Computed values

Within revTPSS, AlC3Zr4 (P63/mmc) is found to have a V/N of 15.1 Å3/atom.

CaPtSi2 (Cmcm) was studied in r²SCAN, where its K0 equals 107 GPa.

A neutral vacant Si site in K2Mg2O7Si2 (P-31m) (at the Si-rich extreme) was studied in r²SCAN, where its formation energy E_f equals 12.71 eV.

Within PBEsol, the (111) face of Cu3La4Pd (Pmm2) is found to have a surface energy per unit area of 0.93 J/m².

Within r²SCAN, Ba3Ir2O7 (I4/mmm) is found to have a V/N of 14.4 Å3/atom.

discandium carbide (P-3m1) was studied in r²SCAN+D4, where its V/N equals 17.9 Å3/atom.

AcBi16Gd15O48 (R3) was studied in r²SCAN (remark: the magnetic order is undecided), where its magnetic moment per atom equals 0.09 μB per atom.

Within r²SCAN+rVV10, I2La2Tl (R-3m) is found to have a Wulff shape elongation of 1, a flatness of the minimum-surface-energy crystal shape of 5.075, a surface area fraction of the dominant form on the equilibrium crystal shape of 72 %, a weighted surface energy of the Wulff shape of 0.24 J/m² and a formation energy E_f of 5 nm NPs of -1.072 eV/atom.

CuNiSr2 (P63/mmc) was studied in r²SCAN+rVV10, where its theoretical density equals 4.20 g/cc, its formation energy ΔEcp relative to the most competing phases equals 24 meV per atom, its E_coh per atom equals 3.24 eV/atom and its total density of states (TDOS) at EF equals 0.80 per eV per atom.

Co3Ga2Ta (P-3m1) was studied in r²SCAN, where its magnetic moment per atom equals 0.34 μB per atom.

MnNi6Zn (P4/mmm) was studied in r²SCAN, from the Fermi surface, where its ⟨ħω_p⟩ equals 5.52 eV.

A15 PdV3 (Pm-3n) was studied in r²SCAN, where its theoretical density equals 7.79 g/cc, its formation energy ΔEcp relative to the most competing phases equals 4 meV per atom, its E_coh per atom equals 4.69 eV/atom and its total density of states (TDOS) at EF equals 0.87 per eV per atom.

Co3PtSc4 (Pmmm) was studied in r²SCAN, where its magnetic moment per atom equals 0.14 μB per atom.

Within r²SCAN, Ba3Ir2LaO9 (P63/mmc) (remark: the magnetic order is undecided) is found to have a maximum on-site magnetic moment of 0.18 μB, a saturation magnetization of 0.05 T, an absolute DOS spin polarization at EF of 70 % and a magnetic energy difference ΔE = E_other − EFM (lowest-energy other order) of 3 meV per magnetic atom.

BaIn5Rh2 (Immm) was studied in r²SCAN, where its theoretical density equals 7.87 g/cc, its formation energy ΔEcp relative to the most competing phases equals 22 meV per atom, its E_coh per atom equals 3.63 eV/atom and its total density of states (TDOS) at EF equals 0.50 per eV per atom.

Within r²SCAN, Nb4O5 (P42/nmc) is found to have a theoretical energy gap of 0.30 eV.